Li4H16AsP3C4O12 (P1) was studied in MACE-MPA-0+D3(BJ) (machine-learned potential) (remark: doubtful: the cell isn't fully relaxed), where its energy relative to the composition-weighted average of LiH4PCO3 and LiH4AsCO3 in their P21/c forms equals 0.463 meV/atom.